Computed values

r²SCAN gives orthorhombic copper antimonide (CuSb) (Pmma) a density ρ of 7.27 g cm⁻³, a decomposition energy ΔEd (compound minus competing phases) of 76 meV atom⁻¹, a cohesive energy Ec of 3.14 eV per atom and a Fermi-level density of states of 0.27 per eV per atom. r2SCAN+rVV10 predicts that monoclinic KLi2AgP2O7 (C2/c) has a density ρ of 3.32 g cm⁻³, a decomposition energy ΔEd (compound minus competing phases) of 26 meV atom⁻¹ and a cohesive energy Ec of 4.89 eV per atom. r²SCAN predicts that orthorhombic calcium zirconium oxide (Ca3Zr2O7) (Cmc2_1) has a density ρ of 4.26 g cm⁻³, a decomposition energy ΔEd (compound minus competing phases) of 24 meV atom⁻¹ and a cohesive energy Ec of 6.64 eV per atom. r²SCAN gives CoNi2Si6 (P-3m1) a density ρ of 5.00 g cm⁻³, a decomposition energy ΔEd (compound minus competing phases) of -10 meV atom⁻¹, a cohesive energy Ec of 5.08 eV per atom and a Fermi-level density of states of 0.12 per eV per atom. r²SCAN predicts that monoclinic manganese rhodium telluride (MnRhTe4) (P2_1/c) has a density ρ of 7.54 g cm⁻³, a decomposition energy ΔEd (compound minus competing phases) of 71 meV atom⁻¹, a cohesive energy Ec of 3.33 eV per atom and a Fermi-level density of states of 0.60 per eV per atom. r²SCAN predicts that Mg3ZnS4 (Pmn21) has a density ρ of 2.53 g cm⁻³, a decomposition energy ΔEd (compound minus competing phases) of 24 meV atom⁻¹ and a cohesive energy Ec of 3.77 eV per atom. r²SCAN predicts that tetragonal zirconium cobalt silicide (ZrCo2Si2) (P4/nmm) has a density ρ of 6.63 g cm⁻³, a decomposition energy ΔEd (compound minus competing phases) of 53 meV atom⁻¹, a cohesive energy Ec of 5.59 eV per atom and a Fermi-level density of states of 0.52 per eV per atom. rev-vdW-DF2 predicts that cubic Li3IrPd4Zn4In4 (Fm-3m) has a density ρ of 8.91 g cm⁻³, a decomposition energy ΔEd (compound minus competing phases) of 41 meV atom⁻¹ and a Fermi-level density of states of 0.32 per eV per atom.